Computed values

Crystal	Space group	System	Theory	Calculated band gap [eV]
Hf3RhCo2	P4/mmm	(101) slab, film 11.9 angstroms in thickness	HSE06	0.00
ScZrAl	I4mm	-	MVS	0.00
RuAsSe	P21	(100) surface, 11.2 Å film	HSE06	0.60
HfPt2Au	-	(110) film, about 12 Å thick, with Ag for the outermost Au	HSE06	0.00